First-principles data

Crystal  Space group  Functional  Largest atomic magnetic moment [μ_B]  net magnetization [T]  E(lowest non-FM order) − E(FM) [meV per magnetic atom]
LiCuMnSe2  #156  r²SCAN  4.13  0.00  -107